Relaxed structures from a DFT study of MoO2I2 adsorbed on Mo(110) precovered with 14.3 Al per nm²

They can include metastable forms and reference structures, such as a clean host or a free molecule. Learned potentials proposed many of the starting structures, and made any amorphous part.

A slab (Al16I2Mo65O2, net moment 0.8 μB), relaxed in rev-vdW-DF2 with the first 32 atoms held:
85
Lattice="10.9074 0 0 -3.6358 10.2836 0 0 0 25" pbc="T T F"
Mo 0 0 6
Mo 2.727 0 6
Mo 5.454 0 6
Mo 8.181 0 6
Mo -0.909 2.571 6
Mo 1.818 2.571 6
Mo 4.545 2.571 6
Mo 7.272 2.571 6
Mo -1.818 5.142 6
Mo 0.909 5.142 6
Mo 3.636 5.142 6
Mo 6.363 5.142 6
Mo -2.727 7.713 6
Mo 0 7.713 6
Mo 2.727 7.713 6
Mo 5.454 7.713 6
Mo 0.909 1.285 8.226
Mo 3.636 1.285 8.226
Mo 6.363 1.285 8.226
Mo 9.089 1.285 8.226
Mo 0 3.856 8.226
Mo 2.727 3.856 8.226
Mo 5.454 3.856 8.226
Mo 8.181 3.856 8.226
Mo -0.909 6.427 8.226
Mo 1.818 6.427 8.226
Mo 4.545 6.427 8.226
Mo 7.272 6.427 8.226
Mo -1.818 8.998 8.226
Mo 0.909 8.998 8.226
Mo 3.636 8.998 8.226
Mo 6.363 8.998 8.226
Mo 5.455 0.004 10.441
Mo -0.911 2.572 10.441
Mo 1.8 2.576 10.448
Mo 4.534 2.571 10.444
Mo 7.252 2.572 10.446
Mo -1.819 5.149 10.44
Mo -0.92 10.281 10.445
Mo 8.188 0.004 10.462
Mo 10.901 0.001 10.462
Mo 0.898 5.144 10.454
Mo 3.637 5.142 10.462
Mo 6.346 5.152 10.464
Mo -2.725 7.717 10.479
Mo -0.001 7.72 10.455
Mo 2.738 7.705 10.455
Mo 5.455 7.714 10.475
Mo 3.608 1.272 12.626
Mo 8.178 3.871 12.603
Mo 1.852 6.432 12.648
Mo 0.933 9.025 12.63
Mo 3.65 9.004 12.644
Mo 0.895 1.303 12.661
Mo 6.372 1.275 12.675
Mo 9.072 1.31 12.656
Mo 2.68 3.847 12.656
Mo 5.415 3.814 12.702
Mo -0.043 3.869 12.651
Mo -0.87 6.423 12.717
Mo 4.578 6.412 12.745
Mo 7.312 6.434 12.659
Mo -1.809 9.014 12.711
Mo 6.376 9.003 12.73
Al 6.532 4.913 14.697
Al 1.145 4.878 14.827
Al 4.856 2.176 14.865
Al -0.504 2.315 14.866
Al 2.189 2.291 14.908
Al 7.634 2.398 14.895
Al 3.842 4.775 14.912
Al -2.219 7.466 14.88
Al 0.566 7.524 14.854
Al 3.211 7.454 14.869
Al -0.452 10.038 14.894
Al 2.247 9.955 14.913
Al -3.202 10.065 14.931
Al 4.927 10.077 14.859
Al -1.589 4.819 15.002
Al 5.939 7.473 14.966
O 7.754 4.059 15.862
O -1.706 6.242 16.184
Mo 7.238 6.232 16.763
I 4.845 5.156 17.629
I 7.468 8.737 17.791

A slab (Al16I2Mo65O2, net moment 2.8 μB), relaxed in rev-vdW-DF2 with the first 32 atoms held:
85
Lattice="10.9074 0 0 -3.6358 10.2836 0 0 0 25" pbc="T T F"
Mo 0 0 6
Mo 2.727 0 6
Mo 5.454 0 6
Mo 8.181 0 6
Mo -0.909 2.571 6
Mo 1.818 2.571 6
Mo 4.545 2.571 6
Mo 7.272 2.571 6
Mo -1.818 5.142 6
Mo 0.909 5.142 6
Mo 3.636 5.142 6
Mo 6.363 5.142 6
Mo -2.727 7.713 6
Mo 0 7.713 6
Mo 2.727 7.713 6
Mo 5.454 7.713 6
Mo 0.909 1.285 8.226
Mo 3.636 1.285 8.226
Mo 6.363 1.285 8.226
Mo 9.089 1.285 8.226
Mo 0 3.856 8.226
Mo 2.727 3.856 8.226
Mo 5.454 3.856 8.226
Mo 8.181 3.856 8.226
Mo -0.909 6.427 8.226
Mo 1.818 6.427 8.226
Mo 4.545 6.427 8.226
Mo 7.272 6.427 8.226
Mo -1.818 8.998 8.226
Mo 0.909 8.998 8.226
Mo 3.636 8.998 8.226
Mo 6.363 8.998 8.226
Mo 8.186 0.014 10.445
Mo 10.903 -0.001 10.441
Mo -0.903 2.577 10.446
Mo 7.259 2.58 10.436
Mo 9.084 5.147 10.44
Mo 6.34 5.157 10.439
Mo 8.177 7.713 10.449
Mo 1.817 2.568 10.463
Mo 4.526 2.576 10.462
Mo 0.905 5.128 10.468
Mo 3.624 5.142 10.452
Mo 0.004 7.714 10.461
Mo 2.724 7.72 10.472
Mo 5.442 7.733 10.455
Mo -0.894 10.276 10.466
Mo 1.82 10.275 10.466
Mo 6.356 1.331 12.641
Mo 9.113 1.34 12.633
Mo 5.417 3.881 12.616
Mo 8.145 3.853 12.625
Mo 7.252 6.429 12.632
Mo -1.824 8.986 12.62
Mo 3.649 1.236 12.679
Mo 0.902 1.268 12.651
Mo 0.004 3.868 12.704
Mo -0.936 6.394 12.665
Mo 1.812 6.362 12.661
Mo 4.53 6.448 12.692
Mo 6.379 9.006 12.682
Mo 3.676 9.084 12.682
Mo 2.708 3.825 12.76
Mo 0.942 8.949 12.778
Al 2.983 7.631 14.66
Al 4.914 2.455 14.812
Al -1.514 4.808 14.837
Al 6.716 4.841 14.842
Al -2.403 7.415 14.821
Al 2.207 2.078 14.927
Al -0.471 2.297 14.923
Al 7.678 2.326 14.883
Al 4.035 5.019 14.857
Al 0.295 7.223 14.869
Al 5.795 7.436 14.863
Al -0.536 9.848 14.88
Al -3.19 10.012 14.904
Al 2.278 10.223 14.895
Al 5.029 10.152 14.877
Al 1.366 4.652 15.21
O 0.627 6.054 16.223
O 2.912 4.972 16.265
Mo 2.411 6.818 16.994
I 5.094 7.498 17.573
I 1.565 9.476 17.573

A slab (Al16I2Mo65O2, net moment 0.8 μB), relaxed in rev-vdW-DF2 with the first 32 atoms held:
85
Lattice="10.9074 0 0 -3.6358 10.2836 0 0 0 25" pbc="T T F"
Mo 0 0 6
Mo 2.727 0 6
Mo 5.454 0 6
Mo 8.181 0 6
Mo -0.909 2.571 6
Mo 1.818 2.571 6
Mo 4.545 2.571 6
Mo 7.272 2.571 6
Mo -1.818 5.142 6
Mo 0.909 5.142 6
Mo 3.636 5.142 6
Mo 6.363 5.142 6
Mo -2.727 7.713 6
Mo 0 7.713 6
Mo 2.727 7.713 6
Mo 5.454 7.713 6
Mo 0.909 1.285 8.226
Mo 3.636 1.285 8.226
Mo 6.363 1.285 8.226
Mo 9.089 1.285 8.226
Mo 0 3.856 8.226
Mo 2.727 3.856 8.226
Mo 5.454 3.856 8.226
Mo 8.181 3.856 8.226
Mo -0.909 6.427 8.226
Mo 1.818 6.427 8.226
Mo 4.545 6.427 8.226
Mo 7.272 6.427 8.226
Mo -1.818 8.998 8.226
Mo 0.909 8.998 8.226
Mo 3.636 8.998 8.226
Mo 6.363 8.998 8.226
Mo 8.179 0.007 10.44
Mo 0.91 5.146 10.441
Mo 9.078 5.139 10.445
Mo -0.012 7.712 10.444
Mo 2.707 7.714 10.446
Mo 5.452 7.714 10.441
Mo 8.163 7.718 10.448
Mo 2.728 0 10.462
Mo 5.437 0.01 10.464
Mo 10.897 0.003 10.454
Mo -0.91 2.578 10.455
Mo 1.83 2.563 10.455
Mo 4.546 2.572 10.475
Mo 7.274 2.575 10.478
Mo 3.643 5.146 10.462
Mo 6.356 5.143 10.461
Mo 0.943 1.291 12.649
Mo 0.024 3.883 12.631
Mo 2.741 3.863 12.643
Mo -0.937 6.413 12.626
Mo 3.633 9.013 12.602
Mo 3.669 1.271 12.744
Mo 6.404 1.292 12.659
Mo 9.129 1.282 12.717
Mo 5.467 3.861 12.73
Mo 8.188 3.872 12.709
Mo 1.827 6.417 12.675
Mo 7.257 6.445 12.661
Mo 4.527 6.452 12.657
Mo -1.865 8.989 12.656
Mo 0.869 8.956 12.701
Mo 6.32 9.011 12.65
Al 1.986 10.052 14.695
Al -3.4 10.017 14.827
Al 2.304 2.316 14.869
Al 7.782 2.325 14.881
Al -0.34 2.382 14.857
Al 1.339 4.817 14.912
Al -1.361 4.893 14.895
Al 4.019 4.933 14.86
Al 6.798 4.923 14.931
Al 0.312 7.321 14.865
Al -2.355 7.43 14.909
Al 3.091 7.538 14.897
Al 5.861 7.456 14.867
Al -0.703 9.92 14.91
Al 5.032 2.33 14.965
Al 4.774 9.961 15
O 3.21 9.199 15.862
O 8.293 1.098 16.184
Mo 6.33 1.086 16.76
I 3.931 0.018 17.625
I 6.554 3.587 17.797

A slab (Al16I2Mo65O2, net moment 1.9 μB), relaxed in rev-vdW-DF2 with the first 32 atoms held:
85
Lattice="10.9074 0 0 -3.6358 10.2836 0 0 0 25" pbc="T T F"
Mo 0 0 6
Mo 2.727 0 6
Mo 5.454 0 6
Mo 8.181 0 6
Mo -0.909 2.571 6
Mo 1.818 2.571 6
Mo 4.545 2.571 6
Mo 7.272 2.571 6
Mo -1.818 5.142 6
Mo 0.909 5.142 6
Mo 3.636 5.142 6
Mo 6.363 5.142 6
Mo -2.727 7.713 6
Mo 0 7.713 6
Mo 2.727 7.713 6
Mo 5.454 7.713 6
Mo 0.909 1.285 8.226
Mo 3.636 1.285 8.226
Mo 6.363 1.285 8.226
Mo 9.089 1.285 8.226
Mo 0 3.856 8.226
Mo 2.727 3.856 8.226
Mo 5.454 3.856 8.226
Mo 8.181 3.856 8.226
Mo -0.909 6.427 8.226
Mo 1.818 6.427 8.226
Mo 4.545 6.427 8.226
Mo 7.272 6.427 8.226
Mo -1.818 8.998 8.226
Mo 0.909 8.998 8.226
Mo 3.636 8.998 8.226
Mo 6.363 8.998 8.226
Mo 2.725 0.011 10.438
Mo 1.815 2.594 10.439
Mo 4.546 2.577 10.442
Mo 0.886 5.152 10.448
Mo 1.813 10.275 10.442
Mo 7.272 2.572 10.455
Mo 9.984 2.576 10.461
Mo 3.628 5.148 10.452
Mo 6.362 5.131 10.472
Mo 9.085 5.139 10.465
Mo -0.01 7.725 10.45
Mo 2.729 7.721 10.452
Mo 5.456 7.714 10.463
Mo 8.176 7.718 10.468
Mo -3.633 10.278 10.45
Mo 4.553 10.273 10.461
Mo 9.089 1.246 12.646
Mo 0.902 1.345 12.609
Mo 3.633 1.324 12.632
Mo 6.34 1.262 12.622
Mo 1.777 6.438 12.608
Mo -0.013 3.886 12.667
Mo 2.723 3.88 12.662
Mo 5.45 3.85 12.695
Mo 4.519 6.397 12.677
Mo 7.254 6.363 12.661
Mo -0.947 6.454 12.71
Mo 0.926 8.997 12.672
Mo 3.662 8.984 12.678
Mo 6.393 8.97 12.749
Mo -1.786 9.057 12.667
Mo 8.177 3.816 12.758
Al -2.56 7.685 14.722
Al -0.619 2.395 14.809
Al 2.993 7.37 14.811
Al -3.142 10.262 14.842
Al 7.608 1.972 14.898
Al 2.158 2.325 14.85
Al 4.924 2.257 14.867
Al 1.396 4.931 14.897
Al -1.36 5.046 14.918
Al 5.763 7.139 14.871
Al 0.296 7.439 14.884
Al 2.298 9.99 14.891
Al -0.426 10.125 14.883
Al 4.191 4.885 15.008
Al 5.06 9.871 14.979
Al 6.899 4.459 15.119
O 5.698 5.533 16.044
O 8.294 4.993 16.233
Mo 7.43 6.74 16.844
I -0.988 7.674 17.605
I 5.656 8.738 17.682

A slab (Al16I2Mo65O2, net moment 1.9 μB), relaxed in rev-vdW-DF2 with the first 32 atoms held:
85
Lattice="10.9074 0 0 -3.6358 10.2836 0 0 0 25" pbc="T T F"
Mo 0 0 6
Mo 2.727 0 6
Mo 5.454 0 6
Mo 8.181 0 6
Mo -0.909 2.571 6
Mo 1.818 2.571 6
Mo 4.545 2.571 6
Mo 7.272 2.571 6
Mo -1.818 5.142 6
Mo 0.909 5.142 6
Mo 3.636 5.142 6
Mo 6.363 5.142 6
Mo -2.727 7.713 6
Mo 0 7.713 6
Mo 2.727 7.713 6
Mo 5.454 7.713 6
Mo 0.909 1.285 8.226
Mo 3.636 1.285 8.226
Mo 6.363 1.285 8.226
Mo 9.089 1.285 8.226
Mo 0 3.856 8.226
Mo 2.727 3.856 8.226
Mo 5.454 3.856 8.226
Mo 8.181 3.856 8.226
Mo -0.909 6.427 8.226
Mo 1.818 6.427 8.226
Mo 4.545 6.427 8.226
Mo 7.272 6.427 8.226
Mo -1.818 8.998 8.226
Mo 0.909 8.998 8.226
Mo 3.636 8.998 8.226
Mo 6.363 8.998 8.226
Mo 0.915 5.15 10.442
Mo 9.084 5.138 10.442
Mo -0.011 7.711 10.438
Mo 5.437 7.732 10.448
Mo 8.158 7.707 10.438
Mo 2.734 -0.001 10.45
Mo 5.448 0.003 10.468
Mo 8.182 0.006 10.465
Mo 10.898 0.013 10.461
Mo -0.909 2.57 10.456
Mo 1.831 2.567 10.461
Mo 4.544 2.568 10.463
Mo 7.281 2.575 10.473
Mo 3.629 5.138 10.451
Mo 6.354 5.147 10.451
Mo 2.712 7.718 10.45
Mo 0.946 1.299 12.647
Mo 0.014 3.886 12.622
Mo -0.947 6.416 12.632
Mo 4.521 6.462 12.608
Mo -1.877 8.985 12.609
Mo 3.673 1.267 12.748
Mo 6.418 1.324 12.661
Mo 2.749 3.837 12.676
Mo 5.474 3.891 12.676
Mo 8.185 3.861 12.696
Mo 1.825 6.411 12.672
Mo 7.248 6.424 12.662
Mo 0.864 8.948 12.668
Mo 3.598 9.025 12.709
Mo 6.33 9.001 12.666
Mo 9.126 1.303 12.758
Al 1.898 10.136 14.723
Al 4.047 5.005 14.811
Al -0.726 9.826 14.84
Al -3.376 10.068 14.809
Al -0.23 2.454 14.9
Al 5.191 2.472 14.871
Al 1.346 4.788 14.891
Al -1.395 4.889 14.867
Al 0.309 7.31 14.882
Al 5.814 7.326 14.897
Al -2.383 7.474 14.851
Al 3.082 7.525 14.885
Al 4.785 9.885 14.916
Al 2.381 2.226 14.979
Al 6.79 4.705 15.007
Al 8.097 2.294 15.123
O 6.682 3.067 16.044
O 8.056 0.799 16.233
Mo 6.119 1.032 16.844
I 2.433 8.658 17.606
I 3.64 2.02 17.684
